Computed values

Within G0W0@ωB97X-D3(BJ)//ωB97X-D3(BJ), gaseous Li(OAc) (name: (acetato)lithium) (remark: not checked against measurements) is found to have a binding energy of occupied level 8, counted from the highest, with levels of like energy grouped of 23.5 eV, a binding energy of occupied level 9, counted from the highest, with levels of like energy grouped of 29.2 eV and a binding energy of occupied level 10, counted from the highest, with levels of like energy grouped of 32.2 eV.

One impact of a neutral 25 eV Kr atom on H-terminated Si(100)-(2×1) (one H per dimer atom) (incident at 0° to the surface normal, trajectory 1.92 Å and 0.14 Å from two Si atoms at depths of 1.2 Å and 2.5 Å below the top respectively, 0 K slab, snapshot at peak projectile force) was studied in r²SCAN+rVV10 on r²SCAN geometries (remark: not checked against measurements; one trajectory, not a mean), where its potential energy change ΔE_pot from the resting slab and far-off projectile equals 10.90 eV.

Within r²SCAN-D4/SMD//B3LYP-D4, the aqueous cleavage of the Si-H bond of Si(CH3)3-H (a cluster model of hydrogen-rich SiC or SiCO) by F⁻ (3 additional explicit H₂O, etchant at 1 mol L⁻¹, associative reaction path) (remark: this method missed its lab check; the change with temperature is unreliable) is found to have a base-10 logarithm of the per-bond Eyring rate in s⁻¹ at 80 °C and an etchant concentration of 1 mol L⁻¹ of -3.7.

Within r²SCAN, P on Se's site next to a vacancy of Se in 2H-WSe2 (P63/mmc) (2H polytype, at the measured lattice, charge -1, C1 symmetry, local vibrational mode: the 3rd highest of 3) (remark: may lie within the host's longitudinal optical band) is found to have a proportion of the vibrational mode's kinetic energy localised on the phosphorus of the defect of 0.84, a squared amplitude of the normalized mass-weighted eigenvector on a W atom 2.46 Å from the defect P of 0.07, a squared amplitude of the normalized mass-weighted eigenvector on a W atom 2.42 Å from the defect P of 0.04 and an angle of the mode eigenvector to the crystallographic c axis at the defect's phosphorus atom of 84 deg.

An O atom (bonded to 1 In and 2 Ga; 2.31 Å from the defect) at an O vacancy (charge 0; the missing O was bonded to 2 In and 2 Ga; nearest metals Ga at 1.3 Å, In at 1.9 Å, In at 2.2 Å, Ga at 2.6 Å and Ga at 3.6 Å) in amorphous In-Ga oxide (In:Ga = 1:1) was studied in HSE06 on r²SCAN geometries (remark: such values missed their lab check; a learned potential made the glass), where its NQCC C_Q for ¹⁷O equals 5.62 MHz.

Within DD-r²SCAN, a Rh_{Ga} center in ZB GaAs (total magnetic moment 2 μB for q = 0 and 3 μB for q = -1) (remark: the spin is unsure; the carrier changes its orbital on the way; from an extrapolated curve; such barriers missed their lab check, and real ones can be far lower) is found to have a classical hole capture barrier at charge -1 from the configuration coordinate diagram of 0.62 eV.

gas-phase N₂H₄ activation by Rh(CH₂CHCH₂)(CO)₂ through oxidative addition to yield Rh(CH₂CHCH₂)(NH₂)₂(CO)₂ was studied in r²SCAN-D4//ωB97X-D3(BJ) (remark: the same calculation in ωB97M-V missed its lab check on activation energies; spin-contaminated), where its singlet TS enthalpy relative to isolated reactants (T = 298 K) equals 146.3 kJ/mol.

wurtzite AlN alloyed with Be and Ge at 8.33% and 8.33% of the cation sites, respectively (unstressed, one Al₄₀Be₄Ge₄N₄₈ SQS, +P to −P along the lowest unconstrained path located, 48 f.u. switched) was studied in HSE06 on r²SCAN+rVV10 geometries, where its theoretical band-gap energy (at the transition state) equals 4.31 eV.

Within HSE06, Ca on Zn's site in Zn4SeS3 (P-43m) (an ordered alloy) is found to have a stable dopant charge state q (the only one) of 0.00 e.

Within r²SCAN+rVV10, a freestanding (-111)-oriented monoclinic ZrO₂ (P21/c) thin film with a thickness of 6 cation layers (clean surfaces, 2 Lu substituting for Zr and 1 O vacancy per 44 Å² cell, dopants in the subsurface (second) cation layer) (remark: this method missed its lab check; includes a move of the O vacancy to the surface) is found to have an E_seg(Lu) vs. slab center, negative means segregation is favored of -0.569 eV per Lu.

Gd on In's site in bixbyite In2O3 (Ia-3) (C2-symmetric In site, neutral, 1e20 defects/cm³) was studied in r²SCAN + T-matrix and Boltzmann transport (remark: this method missed its lab check), where its drop in κ_lat at room temperature equals 5.6 % and its defect contribution to the thermal resistivity at room temperature equals 4.5 m K/kW.

An O atom (bonded to 3 In and 1 Ga at 1.86 to 2.36 Å) in amorphous In-Ga-Zn oxide (In:Ga:Zn = 10:1:1) (defect-free, quenched sample 5) was studied in HSE06 on r²SCAN geometries (remark: such values missed their lab check; a learned potential made the glass), where its NQCC C_Q for ¹⁷O equals 2.54 MHz.

A recoiling O atom in HfO2 (monoclinic baddeleyite structure, axes a < b < c, β = 99°, bonded to 4 Hf, 192-atom cell at 0 K, kicked about 3° off the line of one of its bonds, away from that neighbour, 43° from pointing at a bonded neighbour, 129° from the c axis, on a line that passes 0.9 Å from the O atom 3.7 Å ahead, one trajectory after a recoil of 35.7 eV) was studied in PBEsol on r²SCAN geometries (remark: not checked against measurements), where its trajectory's peak potential energy above that of the defect-free crystal equals 24.92 eV.

An Au_{Hf} center in ordered Hf₀.₅Zr₀.₅O₂ (Pc) (polar orthorhombic phase, Hf and Zr in alternate (001) planes, charge 0, spin 1/2, about C1 symmetry, nucleus: O with 2 Zr at 2.06 to 2.13 Å and 1 Au at 2.20 Å, with the most spin) was studied in DD-PBE0 on HSE06 geometries, where its isotropic ¹⁷O hyperfine constant A_iso equals -65.3 MHz, its A_dip(¹⁷O) (A∥ = A_iso + 2A_dip) equals -71.5 MHz, its ¹⁷O quadrupole coupling constant equals -9.02 MHz and its Voronoi spin population of the atom equals 0.434 electrons.

volume diffusion of molybdenum in copper was studied in r²SCAN (remark: this method missed its lab check), where its E_a (diffusion, incl. any defect formation) equals 1.97 eV.

Within B3LYP-D4/C-PCM, the intermediate in the aqueous oxidation of the Si-Si bond of Si(OH)3-SiH2F (a cluster model of silicon) by H2O2 (3 further explicit waters, etchant at 1 mol/L, multistep oxidation; at this point: with the bond whole) is found to have a distance between the central Si and the leaving Si of 2.353 angstrom.